Computed values

| crystal | symmetry | system | experimental value | theory | remark | result |
|---|---|---|---|---|---|---|
| tetragonal Pt9AuCu2 | P4/mmm | - | - | hybrid DFT (HSE06) | - | DOS within ~0.4 eV of EF 0.602 states/eV per atom |
| Zr6CoSi2 | P31m | neutral O interstitial, 27-atom cell | - | DFT (r2SCAN) | - | maximum host-atom displacement 0.242 angstrom |
| SrGeOSe2 | P212121 | (100) surface, 9.3 Å film | - | DFT (PBEsol) | - | specific surface energy 0.53 J m⁻² |
| In2Ga4Te5Se | - | free-standing 2D crystal | - | DFT (r2SCAN) | doubtful | ionization potential (IP) 5.34 eV |
| Cd6TeS4Se | Cm | - | - | DFT (PBEsol) | doubtful | directionally averaged hole effective mass (harmonic mean) 0.245 m_e |
| hexagonal FePt5 | P-62m | (10-10) surface plane, 16.5 Å thick | - | v2-sregTM | - | workfunction 5.22 eV |
| Nb2CSe2 | - | free-standing 2D crystal | - | DFT (r2SCAN) | - | DOS within ~0.4 eV of EF 0.233 states/eV per atom |
| CoPdNi4 | Cmmm | - | - | DFT (PBEsol) | - | lattice parameter along the a axis 3.550 angstrom; b-axis length 10.60 angstrom; c 3.562 angstrom; calculated density 9.913 g/cm^3; nearest-neighbor distance averaged over all atoms 2.471 angstrom; mean separation ⟨d⟩ between palladium and its 12 closest neighbors 2.527 angstrom |
| ScZrZn2 | Fm-3m | (110) surface, 7.0 Å film | - | DFT (r2SCAN) | - | specific surface energy 1.58 J m⁻² |
| orthorhombic CaO2 | Pna21 | (010) surface plane, 7.2 Å thick | - | TM | doubtful: the run may have ended in a false, metastable or unconverged electronic or spin state | electron affinity 2.69 eV |
| cubic RhNiCuGa | F-43m | (110) surface plane, 10.2 Å thick | - | DFT (PBEsol) | - | workfunction 4.95 eV |
| tetragonal PtPd9Zn2 | P4/mmm | - | - | DFT (r2SCAN) | - | DOS within ~0.4 eV of EF 1.049 states/eV per atom |
| tetragonal Ba2Cu4GeSb3 | P-4m2 | neutral vacant Cu site (site 3 of 3), supercell size: 30 atoms | - | DFT (r2SCAN) | - | average outward displacement of the defect's nearest neighbors 0.079 angstrom; maximum host-atom displacement 0.185 angstrom |
| rhombohedral Y2PTe | R3m | Zr incorporated on the Y sublattice (3-fold site), substituted fraction x = 1/14 | - | vdW-DF3-opt1 | - | DOS within ~0.4 eV of EF 0.426 states/eV per atom |
| hexagonal Hf2TiAl3 | P63/mmc | (10-10) surface plane, 13.9 Å thick | - | DFT (r2SCAN) | - | workfunction 4.00 eV |
| MoW3Ru10Cu2 | Imm2 | - | - | DFT (r2SCAN) | - | calculated density 13.43 g/cm^3; nearest-neighbor distance averaged over all atoms 2.653 angstrom; lattice parameter along the a axis 5.467 angstrom; b-axis length 8.636 angstrom; c 9.351 angstrom; mean separation ⟨d⟩ between tungsten and its 12 closest neighbors 2.699 angstrom |
| orthorhombic VSnS3Se | Ima2 | - | - | PET-OMat-S (machine-learned potential) | - | formation energy from the elements -0.53 eV atom⁻¹ |
| cubic CoNiCuAl | F-43m | - | - | EAM (force field) | - | bulk modulus K 119 GPa |
| triclinic KRb2SnPbCl8 | P-1 | - | - | MACE-MPA-0 (machine-learned potential) | - | bulk modulus K 7 GPa |
| monoclinic RbLi2AcSb2 | C2/m | - | - | DFT (r2SCAN) | - | computed band gap 1.14 eV |
| hexagonal Fe3Pt | P63/mmc | (0001) surface plane, 10.6 Å thick | - | DFT (PBEsol) | - | nearest-neighbor distance averaged over all atoms 2.554 angstrom; slab thickness between the outermost nuclei 8.502 angstrom; shortest interatomic distance d_min 2.507 angstrom |
| tetragonal HfZrInAl | P4mm | neutral antisite In on the Al sublattice, 32-atom supercell, elemental reference states | - | DFT (r2SCAN) | - | formation enthalpy 0.41 eV |
| In2S3 | Imm2 | - | In2S3 (I41/amd): formation enthalpy -82.8 kcal/mol, or -0.718 eV/atom (Knudsen mass spectrometry) | DFT (PBEsol) | - | formation energy from the elements -0.54 eV atom⁻¹ |
| tetragonal In2GaAlTe4 | I-42m | neutral Ga interstitial, 32-atom supercell, elemental reference states | - | PET-OMat-S (machine-learned potential) | - | formation enthalpy 0.54 eV |
| arsenopyrite-type FeAsSe | - | - | - | hybrid DFT (HSE06) | - | formation energy from the elements -0.04 eV atom⁻¹ |
| tetragonal Cr3Ru | P4/mmm | (110) surface plane, 6.0 Å thick | - | DFT (PBEsol) | doubtful | specific surface energy 3.24 J m⁻² |
| rhombohedral SrBi2TiO6 | R3 | - | - | DFT (r2SCAN) | - | lattice parameter along the a axis 5.907 angstrom; c 14.80 angstrom |
| Co2Pt | - | (001)-oriented slab, thickness ~11 Å, Ni replacing the outermost Co atoms | - | DFT (PBEsol) | - | workfunction 5.26 eV |
| CaMg5Pt6 | Cmmm | - | - | DFT (PBEsol) | - | θD from the mean sound velocity 294.2 K |
| Ba2Sr3CaO6 | C2 | - | - | rigid-ion Morse (force field) | - | aggregate shear-wave velocity VS 2.699 km s⁻¹; θD from the mean sound velocity 343.7 K |
| tetragonal Al5P4Sb | I-4 | neutral P interstitial, supercell size: 40 atoms | - | hybrid DFT (HSE06) | - | computed maximum bandgap in the neighbourhood of the Fermi energy 0.829 eV; computed occupied-unoccupied gap 0.829 eV; total spin moment per cell 1 Bohr magnetons; largest local spin magnetic moment μ_spin 0.288 Bohr magnetons |
| ZrNbAlC | P63mc | Mo substituting for Nb, 1 in 8 | - | HSE12s | - | DOS within ~0.4 eV of EF 0.295 states/eV per atom |